DFT results

Within rVV10, In3SbTe6 in P21/m is found to have a DOS within ~0.4 eV of EF of 0.252 states/eV per atom.

Within HSE, Ti3RhPt2 in P4/mmm is found to have a DOS within ~0.4 eV of EF of 0.759 states/eV per atom.

Within DFT-LDA, Zn12In in C2/m is found to have a DOS within ~0.4 eV of EF of 0.317 states/eV per atom.

The Ga_i (q = 0) defect in GaB4P5 in R3m (40-atom host supercell) was studied in v2-sregTM (remark: doubtful: the average over energy may be far from the value at the Fermi level itself, and can even change the other way), where its DOS within ~0.4 eV of EF equals 0.076 states/eV per atom.

Within GGA-PBEsol, rock-salt InP in Fm-3m is found to have a DOS within ~0.4 eV of EF of 0.512 states/eV per atom.

Y2HfZrZn12 in P-6m2 was studied in GGA-PBEsol, where its DOS within ~0.4 eV of EF equals 0.428 states/eV per atom and its excess enthalpy over a mechanical mixture of P-6m2 YZrZn6 and P-6m2 YHfZn6 equals -0.007 meV atom⁻¹.

Within DFT-LDA, P-Ti3AlC is found to have a DOS within ~0.4 eV of EF of 0.687 states/eV per atom.

Zr3C2Si in P63/mmc was studied in HSE, where its DOS within ~0.4 eV of EF equals 0.243 states/eV per atom.

Within rev-vdW-DF2, Ta6Nb2CN3 in P2/m is found to have a DOS within ~0.4 eV of EF of 0.406 states/eV per atom.

Within vdW-DF, ZrW13B14 in C2 is found to have a DOS within ~0.4 eV of EF of 0.373 states/eV per atom.

Within GGA-PBEsol, the Ge_Sb defect (8-fold site) in CuZr2Sb3 in P-4m2 (1 in every 12 substituted) is found to have a DOS within ~0.4 eV of EF of 0.588 states/eV per atom.

The Ga_Al defect in Pd2CuAl4 in P4/mmm (1 in every 16 substituted) was studied in HSE, where its DOS within ~0.4 eV of EF equals 0.256 states/eV per atom.

Within GGA-PBEsol, Ti4GaN2 in Cmcm is found to have a DOS within ~0.4 eV of EF of 0.462 states/eV per atom, a G_VRH of 119.5 GPa, a VRH-averaged elastic modulus E of 298.1 GPa and a polycrystalline Poisson's ratio ν (Hill average) of 0.247.

The N_i (q = 0) defect in Sc4InGaN2 in P-6m2 (32-atom host supercell) was studied in BEEF-vdW, where its DOS within ~0.4 eV of EF equals 0.470 states/eV per atom.

Within GGA-PBEsol, AlB2-type scandium diboride in P6/mmm is found to have a DOS within ~0.4 eV of EF of 0.287 states/eV per atom.

Sc6Bi3Te2S in C2/m was studied in DFT-LDA, where its DOS within ~0.4 eV of EF equals 0.546 states/eV per atom.

Within r²SCAN, a neutral Bi interstitial in La6GeBi2Te3 in C2/m (36-atom cell) is found to have a DOS within ~0.4 eV of EF of 0.382 states/eV per atom.

The Ni_Ru defect in La4RuZn2 in C2/m (1 in every 4 substituted) was studied in GGA-PBEsol, where its DOS within ~0.4 eV of EF equals 0.914 states/eV per atom.

The Zn_Co (q = 0) defect in CoZnO2 in Pc (32-atom host supercell) was studied in GGA-PBEsol, where its DOS within ~0.4 eV of EF equals 0.422 states/eV per atom, its spin polarization near EF equals -10.10 %, its cell spin magnetic moment equals 3.018 Bohr magnetons and its largest atomic spin magnetic moment equals 2.235 Bohr magnetons.

Within r²SCAN, the Lu_Ti defect in rock salt titanium mononitride (1 in every 16 substituted) is found to have a DOS within ~0.4 eV of EF of 0.384 states/eV per atom.

Within AM05, the V_Zn (q = 0) defect in LaZnGa3 in P-1 (30-atom host supercell) is found to have a DOS within ~0.4 eV of EF of 0.331 states/eV per atom.

In5S7 in C2/m was studied in r²SCAN, where its DOS within ~0.4 eV of EF equals 0.159 states/eV per atom.

Within HISS, the In_Ti defect (site 2 of 2) in ZnPbTi4N2 in P-6m2 (1 in every 16 substituted) is found to have a DOS within ~0.4 eV of EF of 0.384 states/eV per atom.

Within r²SCAN, a neutral Ga-on-Hf antisite in Hf2MoGa5 in I4/mmm (32-atom cell) is found to have a DOS within ~0.4 eV of EF of 0.437 states/eV per atom.

Within DFT-LDA, Ga substituting for Pd in A15 V3Pd in Pm-3n (12.5% Ga) is found to have a DOS within ~0.4 eV of EF of 1.260 states/eV per atom.

The Pb_Ta defect in tantalum(IV) sulfide (TaS2) in R-3m (1 in every 8 substituted) was studied in r2SCAN+rVV10, where its DOS within ~0.4 eV of EF equals 0.441 states/eV per atom.

The Sn_Ti (q = 0) defect in Ti2CuSn in P4/mmm (32-atom host supercell) was studied in r²SCAN, where its DOS within ~0.4 eV of EF equals 0.839 states/eV per atom.

The Li_Ag defect in NbAgIn2 in P4/mmm (1 in every 8 substituted) was studied in N12, where its DOS within ~0.4 eV of EF equals 0.408 states/eV per atom.

A neutral N interstitial in Ti5Si3O in P63/mcm (36-atom cell) was studied in r2SCAN+rVV10, where its DOS within ~0.4 eV of EF equals 0.475 states/eV per atom.

Y3GeTe2 in C2/m was studied in r²SCAN, where its DOS within ~0.4 eV of EF equals 0.333 states/eV per atom.

Within r²SCAN, Y6Co3PdAu2C3 in C2/m is found to have a DOS within ~0.4 eV of EF of 0.446 states/eV per atom and an excess enthalpy over a mechanical mixture of P4/mmm Y2CoPdC and P4/mmm Y2CoAuC of -0.115 meV atom⁻¹.

The Ge_Nb defect in niobium diboride (NbB2) in P-3m1 (1 in every 18 substituted) was studied in r²SCAN, where its DOS within ~0.4 eV of EF equals 0.314 states/eV per atom.